Simulation summary

Formula, System, Functional, Remark, Mass-weighted structural difference ΔQ = (Σ mi ΔR_i²)^½ between charge states -1 and -2 [amu^½ Å], Largest atomic displacement between the -1 and -2 charge states [angstrom]
monoclinic HfO2, "Hf-site Ni (Ni_Hf), net magnetization 1 μB (q = -1), 2 μB (q = -2)", HISS, the spin is unsure, 2.36, 0.26